Computed values

Task: estimate the ωB97M-V//r2SCAN+rVV10 result for butanal adsorbed on amorphous SiO2 with 4.1 OH per nm² (coverage 0.69 per nm², reacted: its O on 1 Si, 1 of its C on 1 O, inserted into a surface bond, and in the surface 1 Si-O bond opened) (remark: the same calculation in r2SCAN+rVV10 missed its lab check; one small patch, and a learned potential made the glass; the surface is metastable, as it has a lower form; other products may be lower).
Answer: reactive adsorption energy from the gas (negative if exothermic) -1.58 eV

Task: estimate the rev-vdW-DF2//r2SCAN+rVV10 result for BF3 adsorbed on bare Si(100), with buckled dimers (p(2×2)) (coverage 0.85 per nm², reacted: split into BF2 (on Si) and F (on Si), 1 B-F bond opened) (remark: the same calculation in r2SCAN+rVV10 missed its lab check; other products may be lower).
Answer: reactive adsorption energy from the gas (negative if exothermic) -1.47 eV